Computed values

## clean Si(001)-2×1, calculated in a cell of four dimers, reaction BH3(g) → BH2* + H* (dissociative adsorption) at the two atoms of one dimer (bare Si and bare Si), lateral cell area of 1.18 nm²
r2SCAN+rVV10 results
difference in zero-point energy between the transition state and the adsorbed state: -0.05 eV
zero-point energy correction to the transition-state energy relative to the separated reactants: 0.06 eV
ZPE contribution to the adsorption energy of the precursor state before reaction: 0.10 eV
change in zero-point energy from the separated reactants to the product: 0.07 eV

## alpha-cristobalite SiO$_2$ (101) surface, single silanol coverage 4.9 /nm², reaction O-TaCl4* + SiH4 → O-TaHCl3* + SiH3Cl (ligand swap with a co-reactant; following O-H* + TaCl5 → O-TaCl4* + HCl; the grafted Ta is bonded to one O and one OH of the surface), lateral cell area of 1.63 nm²
r2SCAN+rVV10 results
difference in zero-point energy between the transition state and the adsorbed state: 0.01 eV
zero-point energy correction to the transition-state energy relative to the separated reactants: 0.05 eV
ZPE contribution to the adsorption energy of the precursor state before reaction: 0.03 eV
zero-point energy correction to the reaction energy from the separated reactants to the separated products: 0.02 eV

## H/Si(001)-(2×1), reaction Ge2H6(g) + H* → GeH3* + GeH4(g) (exchange with a surface group; the molecule's Ge atom gives one of its own H atoms to the leaving group, and takes the surface's) at a surface Ge atom next to Si, lateral cell area of 2.36 nm²
r2SCAN+rVV10 results
difference in zero-point energy between the transition state and the adsorbed state: -0.10 eV
zero-point energy correction to the transition-state energy relative to the separated reactants: -0.07 eV
ZPE contribution to the adsorption energy of the precursor state before reaction: 0.03 eV
zero-point energy correction to the reaction energy from the separated reactants to the separated products: -0.01 eV